Calculated properties

| compound | symmetry | theory | theoretical density [g/cm^3] | energy relative to competing phases [meV atom⁻¹] | cohesive energy (E_coh) [eV atom⁻¹] |
|---|---|---|---|---|---|
| B16MgN16 | P3m1, No. 156 | r²SCAN | 3.48 | 138 | 6.58 |